First-principles data

barium thorium iodide (BaThI6) [No. 163] was studied in r2SCAN+rVV10, where its density equals 4.63 g/cm³, its energy above competing phases equals 58 meV/atom and its cohesive energy equals 3.76 eV/atom.
Ca3Au4 [R-3] was studied in PBE, where its density equals 9.04 g/cm³, its energy above competing phases equals -14 meV/atom, its cohesive energy equals 3.35 eV/atom and its states at Fermi level equals 0.39 per eV per atom.
Within r2SCAN, IrInSn [P4/nmm] is found to have a density of 11.02 g/cm³, an energy above competing phases of 0 meV/atom, a cohesive energy of 4.55 eV/atom and a states at Fermi level of 0.47 per eV per atom.
the La-Rh-Pd compound La2RhPd [No. 38] was studied in r2SCAN, where its density equals 8.24 g/cm³, its energy above competing phases equals 16 meV/atom, its cohesive energy equals 5.17 eV/atom and its states at Fermi level equals 0.58 per eV per atom.
Within r2SCAN, tungsten zinc carbide (W5Zn2C4) [No. 160] is found to have a density of 14.10 g/cm³, a cohesive energy of 6.71 eV/atom and a states at Fermi level of 0.159 per eV per atom.
RbHf2N3 [P-3m1] was studied in r2SCAN+rVV10, where its density equals 9.37 g/cm³ and its cohesive energy equals 6.40 eV/atom.
the Ta-Mo-In compound Ta7Mo2In [No. 129] was studied in r2SCAN+rVV10, where its density equals 14.62 g/cm³, its cohesive energy equals 7.35 eV/atom and its states at Fermi level equals 0.83 per eV per atom.
Within r2SCAN+rVV10, the La-Ir compound LaIr [No. 123] is found to have a density of 12.16 g/cm³, a cohesive energy of 6.51 eV/atom and a states at Fermi level of 0.31 per eV per atom.
Within r2SCAN+rVV10, RhSeF [No. 12] is found to have a density of 6.66 g/cm³, an energy above competing phases of 27 meV/atom and a cohesive energy of 4.25 eV/atom.
1T-platinum disulfide was studied in r2SCAN+D4, where its density equals 7.58 g/cm³ and its energy above competing phases equals -87 meV/atom. In the lab, it shows a density of 7.66 g/cm³ (hexagonal, powder).
Within r2SCAN+rVV10, ThCuAsO [No. 129] is found to have a density of 9.77 g/cm³, an energy above competing phases of -69 meV/atom, a cohesive energy of 6.24 eV/atom and a states at Fermi level of 0.03 per eV per atom.
Within r2SCAN, DyNiB4 [Pbam] is found to have a density of 7.65 g/cm³, an energy above competing phases of 60 meV/atom and a states at Fermi level of 0.28 per eV per atom.
MgSb2As2 [No. 92] was studied in r2SCAN, where its density equals 5.09 g/cm³, its energy above competing phases equals 35 meV/atom and its cohesive energy equals 2.75 eV/atom.
Within r2SCAN+rVV10, Sc2Po3 [No. 166] is found to have a density of 7.38 g/cm³ and a cohesive energy of 4.22 eV/atom.
diindium pentatelluride(I) [No. 9] was studied in r2SCAN+rVV10, where its density equals 5.86 g/cm³, its energy above competing phases equals -12 meV/atom and its cohesive energy equals 2.83 eV/atom.
scandium indium fluoride (ScInF6) [No. 148] was studied in r2SCAN+rVV10, where its density equals 4.06 g/cm³, its energy above competing phases equals 2 meV/atom and its cohesive energy equals 5.08 eV/atom.